Computed values

| Compound | Symmetry | Functional | Compression modulus [GPa] | experiment |
|---|---|---|---|---|
| SrTi2Si2 | P-3m1 | PET-OMat-S (machine-learned potential) | 57 | - |
| γ-TiAl | P4/mmm | PBEsol | 118 | TiAl (γ, P4/mmm): bulk modulus = 110 GPa (298 K) |
| L12 Pt3Sn | Pm-3m | PBEsol | 233 | - |
| NaLiTa2O6 | R3 | PBE | 107 | - |